Simulation summary

LDA+U run on Cr1 Ge2 Li1 O6(001) surface [C2/c], 10.2 Å thick film finished: largest atomic spin magnetic moment = 2.839 μB
GGA-PBEsol run on As2 Ba1 Li2 [I4/mmm], Mg_Li, 1 of 18 replaced (remark: doubtful) finished: net magnetic moment of the simulation cell (spin only) = 1 μB
r²SCAN run on C1 N4 Ti1 W4 [Amm2], neutral V_N (site 4 of 4), 50-atom supercell finished: density of electronic states g(E) within roughly 0.4 eV on either side of the Fermi level = 0.371 states/eV per atom
PET-OMAD-S (machine-learned potential) run on Al6 Ir1 Si2 [P31m], Ru_Ir, 1 of 6 replaced finished: substitution energy = 0.62 eV
SevenNet-l3i5 (machine-learned potential) run on Ag4 Ba1 Pd2 [I4/mmm] finished: frequency of the lowest Γ-point optical mode (negative values denote imaginary frequencies) = 64.22 1/cm
r²SCAN run on Pd14 Sc1 V1 [P4/mmm], neutral v_Pd (site 2 of 5), 32-atom supercell finished: average nearest-neighbor outward relaxation at the defect site = -0.028 Å, largest atomic shift in the host crystal = 0.035 Å
WC run on Ba3 O4 Pb1 [Amm2] (remark: doubtful: it includes the strain energy of another functional's geometry) finished: mixing enthalpy with respect to Pbcm PbO and Pbcm BaO = -34.15 meV per atom
vdW-DF-C09 run on Hf1 Pt1 Se6 Zr1 [Cm], Cr_Pt, 25% Cr-doped (remark: doubtful: the moment doesn't fit the electron count, so bands are partly filled on this k-mesh) finished: net magnetic moment of the simulation cell (spin only) = 2.718 μB, largest atomic spin magnetic moment = 2.731 μB
rev-vdW-DF2 run on Ga1 Ir3 La2 [R-3m], neutral V_Ga, vs. pure elements, 24 atoms/cell (remark: doubtful: it includes the strain energy of another functional's geometry) finished: E_f = 2.65 eV
r²SCAN run on In1 Pt2 Sr2(010) surface [C2/c], 8.9 Å thick film finished: avg. NN distance rNN = 2.791 Å, distance between the top and bottom atomic planes of the slab = 7.702 Å, closest atom–atom distance = 2.645 Å
HSE03 run on F1 O15 Si2 Zr6 [P1], middle pair finished: calculated largest spacing between adjacent energy levels near the Fermi level = 4.307 eV, calculated gap between the highest occupied and lowest unoccupied levels = 0.632 eV, net magnetic moment of the simulation cell (spin only) = 0.000 μB, largest atomic spin magnetic moment = 0.463 μB
HSE run on Pt5 W1 Zn4(110) surface [P4/mmm], 7.9 Å thick film (remark: doubtful: it includes the strain energy of another functional's geometry) finished: surface energy γ = 2.00 J/m^2
GGA-PBEsol run on Ni3 Si4 Ti2 [P-3m1] finished: frequency of the lowest Γ-point optical mode (negative values denote imaginary frequencies) = 88.85 1/cm
r²SCAN run on Au3 Bi1 Mg4 [R-3m], Pt_Au (8-fold site), 8.33% Pt-doped finished: cell length a = 4.642 Å, cell parameter along the c axis = 25.62 Å, average distance from the impurity site to the 8 nearest atoms = 2.788 Å, relative change in volume per atom = -1.162 %
PBEsol+D3 run on Mg2HgSe3 [Cc], Ag substituting for Hg, 1 in 6 (remark: doubtful: it includes the strain energy of another functional's geometry) finished: substitution energy = 1.37 eV
r²SCAN run on Nb1 Ta10, (001) thin film, thickness ≈ 7 Å, indexed as {510} in the underlying cubic cell, Ti substituted for the outermost Ta finished: density of electronic states g(E) within roughly 0.2 eV on either side of the Fermi level = 1.161 states/eV per atom